ωB97X-D3(BJ) predicts that gaseous GaF(NH2) (name: amidofluorogallium) has a Hirshfeld charge on Ga of 0.47 e, a Hirshfeld charge on F of -0.33 e, an amido ligand charge (Hirshfeld) of -0.14 e, a Hirshfeld spin on Ga of 0.78, a Hirshfeld spin on F of 0.08 and a Hirshfeld spin population on the NH2 ligand of 0.14. ωB97X-D3(BJ) gives gaseous GaF2Cl (name: chlorodifluorogallium) a Hirshfeld charge on Ga of 0.72 e, a Hirshfeld charge on each F atom of -0.28 e and a Hirshfeld charge on Cl of -0.15 e. ωB97X-D3(BJ) gives gaseous GaH(NMe2)2⁺ (doublet, cation of: bis(dimethylamido)hydridogallium) a Hirshfeld charge on Ga of 0.58 e, a partial charge (Hirshfeld) of the lone H on central Ga of -0.06 e, a lowest Hirshfeld group charge among the N(CH3)2 ligands of 0.01 e, a max q$_{Hirshfeld}$(NMe2 ligand) of 0.47 e, a Hirshfeld spin on Ga of 0.01 and a net Hirshfeld spin population at the lone H ligand of the central Ga of 0.00. ωB97X-D3(BJ) gives gaseous GaH3(AsH3)⁻ (doublet, in loosely held pieces, anion of: (arsine)trihydridogallium) a Hirshfeld charge on Ga of 0.02 e and a Hirshfeld spin on Ga of 0.15. ωB97X-D3(BJ) gives gaseous GaClI2 (name: chlorodiiodogallium) a Hirshfeld charge on Ga of 0.39 e, a Hirshfeld charge on Cl of -0.19 e and a Hirshfeld charge on each I atom of -0.10 e. ωB97X-D3(BJ) gives gaseous GaHF⁻ (singlet, anion of: fluorohydridogallium) a Hirshfeld charge on Ga of -0.26 e, a Hirshfeld charge on H of -0.28 e and a Hirshfeld charge on F of -0.46 e. ωB97X-D3(BJ) gives gaseous GaMe(OiPr)⁻ (singlet, anion of: isopropoxo(methyl)gallium) a Hirshfeld charge on Ga of -0.11 e, a total Hirshfeld charge of the methyl group of -0.38 e and a net charge on the O-i-Pr group from Hirshfeld population analysis of -0.51 e. ωB97X-D3(BJ) predicts that gaseous GaMeBr⁺ (singlet, cation of: bromo(methyl)gallium) has a Hirshfeld charge on Ga of 0.80 e, a total Hirshfeld charge of the methyl group of 0.13 e and a Hirshfeld charge on Br of 0.07 e.